Simulation summary

## ZrSn2GeSi2N8 (Pm, monoclinic), uniaxial strain ∥ [001]: -1.5%
MACE-MPA-0 (machine-learned potential) results
atomic volume: 14.1 Å^3/atom